DFT results

According to r2SCAN meta-GGA, Ta7Ir6 (R-3m) has an absorption of a small sphere in water (400 to 700 nm) of 9.9 μm²/μm³ and an absorption of a small sphere in water (700 to 1350 nm) of 4.4 μm²/μm³. According to r2SCAN meta-GGA, Cu₃Pt₅ (R3̄m) has an absorption of a small sphere in water (400 to 700 nm) of 16 μm²/μm³ and an absorption of a small sphere in water (700 to 1350 nm) of 2.7 μm²/μm³.